Computed values

* rhodium (111) face carrying 25% of a monolayer of C: r²SCAN+rVV10 (remark: the slab's magnetism may be an artefact; the added element's arrangement is assumed) vacuum work function 5.7 eV
* HfSi (Pnma), (101) surface, outer planes as cut: Hf/Hf/HfSi/Si at depths of 0.0/0.4/1.5/1.9 Å, axes: 6.9 × 3.8 × 5.2 Å: optB88-vdW//rev-vdW-DF2 (remark: not checked against measurements) vacuum work function 4.0 eV